Computed values

P-4m2 InGaP2(100) [zincblende (110)] on P-3m1 Mg3Sb2(0001) was studied in r²SCAN+rVV10 with HSE06 band edges, where its valence offset (film less substrate) equals -0.480 eV and its conduction offset (film less substrate) equals 0.782 eV. a film of Bi(011̄2) (R3̄m) on Rh₂P(111) (Fm3̄m), fit 3 was studied in r²SCAN+rVV10, where its work of separation equals 1.68 J/m², its shortest distance across equals 2.75 Å and its contact potential equals -0.620 eV. a film of LaLuO₃(001) (Pnma) on Ba₂CaWO₆(112) (I4/m) was studied in r²SCAN+rVV10, where its work of separation equals 2.62 J/m², its shortest distance across equals 1.96 Å and its interface dipole equals -0.381 eV. I41/a SrMoO4(001) on Fm-3m NaCl(100) was studied in r²SCAN+rVV10 with HSE06 band edges, where its valence offset (film less substrate) equals 0.0179 eV and its conduction offset (film less substrate) equals -1.49 eV. Within r2SCAN meta-GGA, the HfN/GaSb(110) metal-semiconductor junction is found to have an interface energy of 1.13 J/m². Within r²SCAN+rVV10, a film of K₂Se₃(110) (Cmc2₁) on RbHoSe₂(0001) (R3̄m) is found to have a work of separation of 0.535 J/m², a shortest distance across of 3.12 Å and an interface dipole of 2.04 eV. a film of NbC(100) (Fm3̄m) on AlGaAs₂(112) (P4̄m2) [zincblende (110)] was studied in r²SCAN+rVV10, where its shortest distance across equals 2.18 Å and its interface dipole equals -1.07 eV. a film of Hf₂S(0001) (P6₃/mmc) on CaPdF₆(011̄2) (R3̄) was studied in r²SCAN+rVV10, where its shortest distance across equals 1.98 Å and its interface dipole equals -2.39 eV. Within r2SCAN meta-GGA, Ir on InAlP2(110) is found to have an interface energy of 0.554 J/m². Within r²SCAN+rVV10 with HSE06 band edges, HfO₂(001) (P4₂/nmc) contacted by ScNi₂(100) (Fd3̄m) (remark: this method failed a lab check: a barrier's change between two metals on one substrate) is found to have an electron barrier of 1.57 eV and a hole barrier of 4.73 eV. Within r²SCAN+rVV10, Pm-3m NiAl(110) on Pnma SnSe(100) (remark: this method failed a lab check: work of separation) is found to have a work of separation of 0.894 J/m². Within HSE06 + spin-orbit coupling, AlN/InₓAl₁₋ₓN (x = 0.0625), (101̄0) orientation, at the in-plane lattice constant of AlN is found to have an electron barrier from the first layer into the second of -0.450 eV, a computed first layer's gap of 5.64 eV and a computed second layer's gap of 5.04 eV. Within r2SCAN meta-GGA, BaLaSi2 [Cmcm] is found to have a shear modulus of 33 GPa and a Young's modulus of 79 GPa. a film of ZnSiAs₂(100) (I4̄2d) on ZnP₂(001) (P4₃2₁2) was studied in r²SCAN+rVV10, where its work of separation equals 0.606 J/m², its shortest distance across equals 2.28 Å and its interface dipole equals 0.629 eV. a film of PtGe₂(010) (Pnnm) on Al₂O₃(100) (C2/m) was studied in r²SCAN+rVV10, where its shortest distance across equals 2.13 Å and its interface dipole equals 1.51 eV. Within r2SCAN meta-GGA, Ti8N5 [P-4m2] is found to have a volume of 11.5 Å³ per atom.